3C-silicon carbide [F-43m], Cd-for-C substitution, q = +4, n_def = 1 × 10²⁰ cm⁻³, no scattering by free carriers / HSE06 (partly with r2SCAN force constants) + T-matrix and Boltzmann transport (remark: the same calculation in r2SCAN missed its lab check on dopants that give free carriers; the defect's scattering is probably a little low; from a small supercell, whose images affect the defect strongly; rough, as an atom is too loosely held to be harmonic) / average phonon-defect scattering rate at 2 THz due to force-constant changes only 4.9 ns⁻¹ / average phonon-defect scattering rate at 3 THz due to force-constant changes only 21 ns⁻¹ / average phonon-defect scattering rate at 4 THz due to force-constant changes only 9.9 ns⁻¹ / average phonon-defect scattering rate at 6 THz due to force-constant changes only 34 ns⁻¹ / average phonon-defect scattering rate at 8 THz due to force-constant changes only 140 ns⁻¹ / average phonon-defect scattering rate at 12 THz due to force-constant changes only 160 ns⁻¹